BiSb₃Te₆(010) slab (P2₁/m, no. 11), 6.4 Å film; r²SCAN (remark: doubtful: it includes the strain energy of another functional's geometry); surface energy γ 0.33 J/m²
Mg₃ZrPt₂(110) slab (Pmc2₁, no. 26), 3.7 Å film; r2SCAN+SOC (remark: doubtful: it includes the strain energy of another functional's geometry); surface energy γ 1.40 J/m²
PbN₃Br(010) slab (Pnma, no. 62), 6.3 Å film; GGA-PBEsol; surface energy γ 0.23 J/m²
TiTaMo₂(110) slab (P4mm, no. 99), 11.1 Å film; HISS (remark: doubtful: it includes the strain energy of another functional's geometry); surface energy γ 2.76 J/m²
AgSn₅(010) slab (Cmmm, no. 65), 22.0 Å film; WC (remark: doubtful: it includes the strain energy of another functional's geometry); surface energy γ 0.47 J/m²
SmCoSb₂(100) slab (P4/nmm, no. 129), 8.6 Å film; PET-OMat-S (machine-learned potential); surface energy γ 0.79 J/m²
Sr₂Ag(101) slab (I4/mcm, no. 140), 13.2 Å film; GGA-PBEsol; surface energy γ 0.46 J/m²
YAu₂Ga₂(100) slab (P4/nmm, no. 129), 8.5 Å film; HISS (remark: doubtful: it includes the strain energy of another functional's geometry); surface energy γ 1.13 J/m²
LuPo (Fm-3m), (110) surface, 6.5 Å film; r2SCAN+SOC (remark: doubtful: it includes the strain energy of another functional's geometry); surface energy γ 0.53 J/m²
hcp calcium(0001) slab, 16.0 Å film; GGA-PBEsol; surface energy γ 0.52 J/m²
CsAgCl2 (P4/nmm), (001) surface, 9.7 Å film; PET-OMAD-S (machine-learned potential); surface energy γ 0.08 J/m²
Mg₂Y₃Ag(110) slab (P4/mmm, no. 123), 10.4 Å film; HSE (remark: doubtful: it includes the strain energy of another functional's geometry); surface energy γ 1.04 J/m²
ilmenite nickel titanate(112̄0) slab, 5.0 Å film; HISS (remark: not the ground state; doubtful: it includes the strain energy of another functional's geometry); surface energy γ 1.50 J/m²
Zr₃NO(0001) slab (R3̄, no. 148), 15.6 Å film; MACE-MPA-0 (machine-learned potential); surface energy γ 1.44 J/m²
Pb₄SnSeTe₄(110) slab (I4mm, no. 107), 6.4 Å film; PET-OMat-S (machine-learned potential); surface energy γ 0.08 J/m²
Sr₂GaSbP(100) slab (P2₁/m, no. 11), 13.9 Å film; mBEEF (remark: doubtful: it includes the strain energy of another functional's geometry); surface energy γ 0.30 J/m²
Ba4IrCuZn2 (P-6m2), (11-20) surface, 11.1 Å film; GGA-PBEsol; surface energy γ 0.58 J/m²
SmOF (Pnma), (010) surface, 3.7 Å film; GGA-PBEsol; surface energy γ 0.62 J/m²
Pb2SnSeTe2 (P3m1), (11-20) surface, 8.9 Å film; r²SCAN; surface energy γ 0.24 J/m²
Ba₂MgBi₂(100) slab (Cmc2₁, no. 36), 5.0 Å film; MS-PBEl (remark: doubtful: it includes the strain energy of another functional's geometry); surface energy γ 0.48 J/m²
Pd₄P(110) slab (I4₁/a, no. 88), 3.6 Å film; GGA-PBEsol; surface energy γ 1.48 J/m²
Al₂MoO₆(100) slab (P4₂/mnm, no. 136), 9.0 Å film; optB86b-vdW (remark: doubtful: it includes the strain energy of another functional's geometry); surface energy γ 1.43 J/m²
fergusonite LuNbO4 (C2/c), (010) surface, 10.8 Å film; r²SCAN; surface energy γ 1.35 J/m²
AgCo₂NiF₈(100) slab (Cmmm, no. 65), 9.9 Å film; r²SCAN (remark: not the ground state); surface energy γ 0.79 J/m²